First-principles data

Bi₄GeSe₇ [P3̄m1] by HSE06 → calculated least direct gap 0.86 eV, calculated band gap with spin-orbit coupling 0.22 eV
InZn₃CuS₅ [P1] by HSE06 → calculated least direct gap 2.18 eV, calculated band gap with spin-orbit coupling 2.18 eV
MnCaTeO₆ [P312] by HSE06 → calculated least direct gap 4.46 eV, density 4.75 g/cm³, energy above competing phases -70 meV/atom
NbFeTe₃ [P2₁/m] by HSE06 → calculated least direct gap 0.46 eV
TiGeTe6 [C2/m] by HSE06 → calculated least direct gap 0.76 eV, calculated band gap with spin-orbit coupling 0.48 eV
CoLa₄Si₅O₁₈ [Pm] by HSE06 → calculated least direct gap 2.73 eV
In₃AsS₃ [Cm] by HSE06 → calculated least direct gap 1.32 eV, calculated band gap with spin-orbit coupling 1.24 eV
Sr₂TeS [R3̄m] by HSE06 → calculated least direct gap 3.14 eV
spinel Fe₂GeO₄ by r2SCAN+U → calculated least direct gap 1.65 eV, calculated band gap with spin-orbit coupling 1.65 eV; vs measured: optical gap = 2.3 eV (spinel, single crystal, approximate, optical absorption edge)
ZnSrB₂O₅ [C2] by HSE06 → calculated least direct gap 6.05 eV
olivine MgLiPO₄ by HSE06 → calculated least direct gap 7.64 eV
ferberite (FeWO4) [P2/c] by HSE06 → calculated least direct gap 2.36 eV, density 7.52 g/cm³, energy above competing phases -67 meV/atom; vs measured: density = 7.6 g/cm³ (ferberite)
insoluble anhydrite (CaSO₄) by r2SCAN0 → calculated least direct gap 9.91 eV, density 3.00 g/cm³, energy above competing phases -272 meV/atom; vs measured: density = 2.96 g/cm³ (orthorhombic, 298 K)
ZrLu₂O₅ [C2/c] by HSE06 → calculated least direct gap 5.96 eV, calculated band gap with spin-orbit coupling 5.86 eV
Cu₂PbSiS₄ [P3₂21] by HSE06 → calculated least direct gap 2.56 eV
Ruddlesden-Popper Al₂La₂SrO₇ by HSE06 → calculated least direct gap 4.68 eV, calculated band gap with spin-orbit coupling 4.40 eV
NpLa₂O₆ [C2/m] by HSE06 → calculated least direct gap 2.52 eV, density 7.92 g/cm³, energy above competing phases 56 meV/atom
CsSmCdTe3 [Cmcm] by HSE06 (remark: 4f levels left out) → calculated least direct gap 2.22 eV, calculated band gap with spin-orbit coupling 1.91 eV
AgLa₃GeS₇ [P6₃] by HSE06 → calculated least direct gap 2.99 eV, density 4.90 g/cm³, energy above competing phases -36 meV/atom; vs measured: band gap = 2.5 eV (hexagonal), density = 4.966 g/cm³ (hexagonal, X-ray density)
cubic Na₃PSe₄ by HSE06 → calculated least direct gap 2.09 eV, calculated band gap with spin-orbit coupling 2.02 eV
Bi₄Sb₂S₉ [C2/c] by HSE06 → calculated least direct gap 2.25 eV, calculated band gap with spin-orbit coupling 1.62 eV
Sn₂InNa [P2₁2₁2₁] by HSE06 → calculated least direct gap 0.76 eV, calculated band gap with spin-orbit coupling 0.40 eV
Bi₄Ag₃Ac₃ [I4̄3d] by HSE06 → calculated least direct gap 0.92 eV
Zr₂Dy₂O₇ [Fd3̄m] by HSE06 (remark: 4f levels left out) → calculated least direct gap 4.35 eV, calculated band gap with spin-orbit coupling 4.30 eV
HgAg₂GeSeS₃ [Cm] by HSE06 → calculated least direct gap 1.04 eV, calculated band gap with spin-orbit coupling 1.04 eV
AlZnBS₄ [I4̄] by r2SCAN → calculated least direct gap 3.53 eV
K₃Se₅ [P1] by HSE06 → calculated least direct gap 1.68 eV, calculated band gap with spin-orbit coupling 1.61 eV
monoclinic Tm₂C₃N₆ by HSE06 (remark: 4f levels left out) → calculated least direct gap 3.84 eV, calculated band gap with spin-orbit coupling 3.58 eV
GaCu₃O₆ [Cmmm] by r2SCAN → calculated least direct gap 0.57 eV
Gd2HgS4 [I-42d] by HSE06 → calculated least direct gap 1.99 eV, calculated band gap with spin-orbit coupling 1.98 eV
Pd₂Pr₂O₇ [Fd3̄m] by HSE06 (remark: 4f levels left out) → calculated least direct gap 2.62 eV, calculated band gap with spin-orbit coupling 2.12 eV
CdTmCsTe₃ [Cmcm] by HSE06 (remark: 4f levels left out) → calculated least direct gap 2.30 eV, calculated band gap with spin-orbit coupling 2.01 eV; vs measured: band gap = 2.01 eV (orthorhombic)